formula; symmetry; case; functional; remark; activation energy for Sc-vacancy-mediated diffusion at equilibrium under Sc-rich conditions, referenced to the most stable site [eV]; activation energy for Al-vacancy-mediated diffusion at equilibrium under Sc-rich conditions, referenced to the most stable site [eV]; activation energy for Sc-vacancy-mediated diffusion at equilibrium under Al-rich conditions, referenced to the most stable site [eV]; activation energy for Al-vacancy-mediated diffusion at equilibrium under Al-rich conditions, referenced to the most stable site [eV]
ScAl; Pm-3m; Nb impurity, rich limits set by the pure elements or spontaneous vacancies, ignoring other compounds; RPBE on r²SCAN geometries; "the same calculation in r2SCAN missed its lab check; this route is in doubt"; 4.00; 3.08; 1.47; 4.01